Calculated properties

According to r2SCAN+U, a (1 0 0)-oriented GdNiO2 surface [No. 12] has a surface energy of 0.71 J/m2. According to r2SCAN+rVV10, Sc2Cd2O [No. 129] has a volume of 18.6 Å³/atom. According to isotropic Eliashberg theory in r2SCAN, Mo4TcSiB2 [No. 140] (spin-orbit: if heavy) has a superconducting temperature by isotropic Eliashberg theory in r2SCAN, with any correction for spin-orbit coupling of 15.3 K. According to r2SCAN with the gap of HSE06, with independent particles, wurtzite AlSb [P63mc] has a film's extinction coefficient k at 365 nm of 1.42 and a film's refractive index n at 365 nm of 5.03. At the phonons at Γ and the response to a field (r2SCAN+rVV10) level, CuTeSeBr [No. 14] (temperature: 600, bands: hse06, carriers: holes, doping: 19) shows a static permittivity, as AMSET was given it of 11.9 and a polar phonon's effective energy of 14 meV. According to Boltzmann equation in r2SCAN+rVV10, CsBi [No. 19] (temperature: 300) has a mean lattice thermal conductivity at 300 K by the Boltzmann equation in r2SCAN of 0.23 W/(m K), a lattice thermal conductivity in its worst direction at 300 K by the Boltzmann equation in r2SCAN of 0.17 W/(m K), a ratio of the best direction's lattice thermal conductivity to the worst's at 300 K by the Boltzmann equation in r2SCAN of 1.81, a mean width of the phonons, as a share of their frequency, in r2SCAN with dispersion forces at 300 K of 4.6 % and a share of the lattice thermal conductivity that is tunnelling between modes in r2SCAN with dispersion forces at 300 K of 29 %. According to r2SCAN+rVV10, TeSe [P4/nmm] has a volume of 29.5 Å³/atom. According to DFT (r2SCAN), Li4Al2Ti5Nb4O25 [No. 36] has a shear modulus of 67 GPa and a Young's modulus of 174 GPa.